DFT results

[PET-MAD-S 1.6 (machine-learned potential)] ordered InAs₀.₅P₀.₂₅Sb₀.₂₅ in P4̄2m: incompressibility = 54 GPa
[rSCAN] Mg5 O6 Zn1 in P2/m, N_{O} center (site 3 of 4), doped with 8.33% nitrogen: net spin magnetization integrated over the cell = 1 Bohr magnetons, highest spin moment of any atom = 0.440 Bohr magnetons
[MACE-MPA-0 (machine-learned potential)] Ti in Fm-3m, neutral Ti vacancy, 36-atom cell, from the pure elements: defect formation energy = 2.1 eV [experiment: Ti (P63/mmc): vacancy formation energy = 1.27 eV]
[DFT-PBEsol] Ag2InSn in P4/mmm, neutral Sn vacancy, 32-atom cell: mean density of states in a window of roughly ±0.4 eV centred on EF = 0.341 states/eV per atom
[MACE-MPA-0 (machine-learned potential)] MnCoNi2B2 in Fmm2 (remark: without LO-TO splitting): highest Γ-point phonon frequency = 500 cm^-1
[DFT-PBE] Cr1 P2 V1 (010) in Imm2, 6.3 Å thick film (remark: doubtful): mean nearest-neighbour (NN) spacing = 2.307 Å, z_max − z_min of the slab's atomic positions = 4.939 Å, shortest interatomic distance = 2.245 Å
[r²SCAN+D3(BJ)] HfTiSe4 in P-3m1, S substituting for Se (next to 3 Ti), 1 in 16 (remark: doubtful: the average over energy may be far from the value at the Fermi level itself, and can even change the other way): mean density of states in a window of roughly ±0.4 eV centred on EF = 0.153 states/eV per atom
[PBE0] half-Heusler ZrCoBi: theoretical widest band gap in the vicinity of the Fermi level = 2.186 eV, theoretical highest occupied to lowest unoccupied eigenvalue gap = 2.186 eV
[DFT-r2SCAN] lanthanum copper oxyselenide (100) in P4/nmm, 6.0 Å thick film: EA = 2.1 eV
[DFT-PBE] Ge1 O6 Si2 in C2: theoretical widest band gap in the vicinity of the Fermi level = 4.800 eV, theoretical highest occupied to lowest unoccupied eigenvalue gap = 4.800 eV
[PBE0@PBE] AlTaO4 in Pbcn, (010) surface, 16.9 Å film: theoretical smallest valence-to-conduction band gap at the same k-point = 5.943 eV
[PBE+D3(BJ)] ordered Hf₀.₅Zr₀.₅Br₄ in P2: calculated density = 4.689 g cm⁻³, mean nearest-neighbour (NN) spacing = 2.544 Å, a-axis length = 6.521 Å, b-axis lattice constant = 7.796 Å, cell length c = 6.676 Å, angle between the a and c axes of the conventional cell = 108.5 degrees